AgNiPt2Si4 [Pm, no. 6] / DFT (r2SCAN) / mean distance from the Ag site to its 10 nearest neighbours: 2.693 Å